First-principles data

ωB97M-V//r2SCAN+rVV10 run on methylated amorphous SiO2 (a model of SiOCH), with 2.8 Si-CH3 and 1.4 OH per nm², reaction O-H* + Ru(tmm)(CO)3 → O-Ru(CO)3(tmm·H)* (Ru(tmm)(CO)3 = tricarbonyl(trimethylenemethane)ruthenium) at a full inhibitor layer of HCOOH (bound by HCOOH + OH* → CHO2* + H2O; 1.4 per nm²), less one molecule per cell,, 1.45 nm² cell (remark: not checked against measurements; one patch of a glass that a learned potential made; the slab may have a lower form) finished: transition-state energy (relative to the separated reactants) = 2.17 eV, activation barrier (from the adsorbed state) = 2.75 eV, shift of the transition-state energy by the inhibitor (inhibited less uninhibited surface, each at its best site) = 1.54 eV, reaction energy (from the separated reactants to the adsorbed products) = 0.96 eV